crystal & symmetry & system & theory & remark & result \\
\hline
Ni$_{3}$Sn$_{4}$ & R$\bar{3}$m, rhombohedral & neutral Sn vacancy ($\mathrm{V_{Sn}}$) (10-fold site), tin-rich, 28 atoms/cell & rev-vdW-DF2 & doubtful: it includes the strain energy of another functional's geometry & E$_{form}$ 0.77 eV \\
Ba2Zn2O2SeTe & P3m1 & - & HISS+SOC & - & computed smallest direct gap 1.953 eV \\
Sr$_{2}$Ir$_{3}$CuGa$_{4}$ & P$\bar{4}$m2, tetragonal & - & r2SCAN+SOC & - & electronic DOS in a window of about ±0.4 eV centered on the Fermi energy 0.441 states/eV per atom \\
Ru$_{3}$Co$_{2}$Cu & Amm2, orthorhombic & - & PET-OMat-S (machine-learned potential) & without LO-TO splitting & highest phonon wavenumber at q = 0 (without LO–TO splitting) 268 1/cm \\
MgHfIr$_{2}$ & P4/mmm, tetragonal & Zn replacing Mg ($\mathrm{Zn_{Mg}}$), 1 of 8 replaced & HSE06 & - & computed HOMO-LUMO energy gap ΔE$_{HL}$ 0.000 eV \\
Cs$_{2}$AgBiCl$_{6}$ & I4/m, tetragonal & (100) facet, 3.8 Å thick film & r²SCAN & - & electron affinity (EA) 5.32 eV \\
CaZrIr2 & P4/mmm & (110) surface, 11.4 Å film & HSE03 & - & computed E$_{gap}$ 0.00 eV \\
AgAuTe & C2/m, monoclinic & (001) facet, 16.7 Å thick film & PBEsol & - & E$_{vac}$ − E$_{F}$ 4.85 eV \\
BaAsF & Cmcm, orthorhombic & - & optB88-vdW & doubtful: it includes the strain energy of another functional's geometry & heat of formation -2.49 eV/atom \\
Mg2Nb2O7 & C2/m & (110) surface, 10.4 Å film & r2SCAN+SOC & - & electron affinity (EA) 3.77 eV \\
YAgAl$_{4}$Ge$_{2}$ & R$\bar{3}$m, rhombohedral & (10$\bar{1}$0) facet, 4.9 Å thick film & HSE06 & - & computed E$_{gap}$ 0.00 eV \\
Sc$_{4}$GeTe$_{4}$ & C2/m, monoclinic & (110) facet, 7.6 Å thick film & r²SCAN & - & specific surface energy 0.98 J m-2 \\